First-principles data

compound & space group & theory & interband ε2 (3 eV) & interband ε2 (5 eV) \\
\hline
BaAuSb & P63/mmc & r2SCAN+rVV10 & 8.1 & 7.0 \\